First-principles data

m-hafnia, S_O-Si_Hf, charge -1, spin 1/2, on the O site with 4 Hf at a mean 2.20 Å, about C1 symmetry, nucleus: Si with 3 O at 1.66 to 1.70 Å and 1 S at 2.26 Å, part of the defect and with the most spin by HSE06 (remark: this charge is never the stable one) -> net spin on the atom (in its Voronoi cell) 0.398 electrons, net s spin on the atom (in its PAW sphere) 0.135 electrons, net p spin on the atom (in its PAW sphere) 0.111 electrons, net d spin on the atom (in its PAW sphere) 0.007 electrons
4H-silicon carbide (P6_3mc), pair made of a substitutional vanadium impurity at the silicon site and a carbon self-interstitial, 4H polytype, charge +2, spin 1/2, on the quasi-cubic site of Si, about Cs symmetry, nucleus: C with 3 Si at 1.86 to 1.91 Å and 1 V at 1.89 Å, 1.89 Å from the atom with the most spin, mean of 2 alike by r2SCAN on HSE06 geometries -> net spin on the atom (in its Voronoi cell) 0.035 electrons
silicon, Ga_Si-Co_i, charge 0, spin 1, about C3v symmetry, nucleus: Si with 4 Si at 2.35 to 2.36 Å, 4.55 Å from the atom with the most spin, mean of 3 alike by PBEsol on HSE06 geometries -> net spin on the atom (in its Voronoi cell) 0.008 electrons